Computed values

C9H18S2Te in P21 was studied in r2SCAN+rVV10, where its bulk modulus equals 12 GPa.
VRhPt4 in Cmc21 was studied in DFT-r2SCAN, where its bulk modulus equals 249 GPa.
Within DFT-r2SCAN, MgH4C4O6 in C2/c is found to have a bulk modulus of 44 GPa.
PdRu3Y4 in P4/mmm was studied in DFT-r2SCAN, where its bulk modulus equals 113 GPa.